First-principles data

Calculations on an O atom (bonded to 3 In; 3.14 Å from the defect) at an O vacancy (charge 0; the missing O was bonded to 2 In and 1 Zn; nearest metals In at 1.8 Å, Zn at 2.2 Å, In at 2.5 Å, Ga at 3.3 Å and In at 3.6 Å) in amorphous InGaZnO4 of low density (4.75 g/cm³) with HSE06 on r2SCAN geometries (remark: such values missed their lab check; a learned potential made the glass; includes a lasting rearrangement of the glass) yield a ¹⁷O quadrupolar coupling constant C_Q of 5.88 MHz.